Simulation summary

compound	case	functional	remark	total Bader charge of the atoms that came from the gas (with the products adsorbed) [e]
(101) surface of α-cristobalite SiO₂ with a single-silanol density of 4.9 nm⁻²	etch step (*O)2HfF2 + HF(g) → (*O)HfF3 + *OH (HF breaking the Hf-O back bond; once the site has reacted with 1 HF; Hf in place of the reacting Si atom; the site also has a dative bond to *OH), in-plane cell area of 1.63 nm²	r2SCAN+rVV10	charges from the smooth valence density	-0.01